DFT results

1. TiSiTe [P4/nmm]: r²SCAN+rVV10 (remark: metallic, and in good metals electrons carry most of the heat) B/G 1.33, longitudinal sound velocity 4.44 km s⁻¹, shear sound velocity 2.72 km s⁻¹, Debye sound velocity v_D 3.00 km s⁻¹, Θ_D 328 K, minimum lattice thermal conductivity κ_min 0.74 W/mK
2. ScGe2TaO8 [I-4m2]: r2SCAN B/G 2.35, longitudinal sound velocity 7.50 km s⁻¹, shear sound velocity 3.91 km s⁻¹, Debye sound velocity v_D 4.37 km s⁻¹, Θ_D 583 K, minimum lattice thermal conductivity κ_min 1.7 W/mK
3. Fe4Pt5Au [P4/mmm]: r2SCAN (remark: metallic, and in good metals electrons carry most of the heat) B/G 3.16, longitudinal sound velocity 4.31 km s⁻¹, shear sound velocity 2.04 km s⁻¹, Debye sound velocity v_D 2.29 km s⁻¹, Θ_D 280 K, minimum lattice thermal conductivity κ_min 0.79 W/mK
4. Ba2Mg6Zn [C2/m]: r2SCAN (remark: metallic, and in good metals electrons carry most of the heat) B/G 2.22, longitudinal sound velocity 3.71 km s⁻¹, shear sound velocity 1.96 km s⁻¹, Debye sound velocity v_D 2.20 km s⁻¹, Θ_D 211 K, minimum lattice thermal conductivity κ_min 0.44 W/mK
5. V5Mo2Al [I4/mmm]: r2SCAN (remark: metallic, and in good metals electrons carry most of the heat) B/G 2.46, longitudinal sound velocity 6.75 km s⁻¹, shear sound velocity 3.46 km s⁻¹, Debye sound velocity v_D 3.88 km s⁻¹, Θ_D 480 K, minimum lattice thermal conductivity κ_min 1.3 W/mK
6. Sc2CoAu [P4/mmm]: r2SCAN (remark: metallic, and in good metals electrons carry most of the heat) B/G 2.04, longitudinal sound velocity 4.70 km s⁻¹, shear sound velocity 2.56 km s⁻¹, Debye sound velocity v_D 2.86 km s⁻¹, Θ_D 327 K, minimum lattice thermal conductivity κ_min 0.81 W/mK
7. Fe8Co2Si [C2/m]: r2SCAN (remark: metallic, and in good metals electrons carry most of the heat) B/G 2.20, longitudinal sound velocity 6.10 km s⁻¹, shear sound velocity 3.25 km s⁻¹, Debye sound velocity v_D 3.63 km s⁻¹, Θ_D 479 K, minimum lattice thermal conductivity κ_min 1.4 W/mK
8. Ti4Mo [I4/m]: r2SCAN (remark: metallic, and in good metals electrons carry most of the heat) B/G 2.93, longitudinal sound velocity 5.58 km s⁻¹, shear sound velocity 2.70 km s⁻¹, Debye sound velocity v_D 3.04 km s⁻¹, Θ_D 352 K, minimum lattice thermal conductivity κ_min 0.93 W/mK [observed: Ti0.8Mo0.2 (alloy, bcc (β), Im-3m): Debye temperature 305 K (calorimetric, low-temperature specific heat)]
9. BaSrTe4 [P4/nbm]: r²SCAN+rVV10 B/G 1.72, longitudinal sound velocity 3.35 km s⁻¹, shear sound velocity 1.91 km s⁻¹, Debye sound velocity v_D 2.13 km s⁻¹, Θ_D 191 K, minimum lattice thermal conductivity κ_min 0.36 W/mK
10. ZnAl10O16 [R3m]: r2SCAN B/G 1.84, longitudinal sound velocity 9.65 km s⁻¹, shear sound velocity 5.41 km s⁻¹, Debye sound velocity v_D 6.03 km s⁻¹, Θ_D 854 K, minimum lattice thermal conductivity κ_min 2.6 W/mK
11. kiddcreekite Cu6SnWS8: r2SCAN B/G 2.52, longitudinal sound velocity 4.43 km s⁻¹, shear sound velocity 2.26 km s⁻¹, Debye sound velocity v_D 2.53 km s⁻¹, Θ_D 279 K, minimum lattice thermal conductivity κ_min 0.68 W/mK
12. Zr8Ni3Ag [P4/mmm]: r2SCAN (remark: metallic, and in good metals electrons carry most of the heat) B/G 2.52, longitudinal sound velocity 4.99 km s⁻¹, shear sound velocity 2.54 km s⁻¹, Debye sound velocity v_D 2.85 km s⁻¹, Θ_D 317 K, minimum lattice thermal conductivity κ_min 0.78 W/mK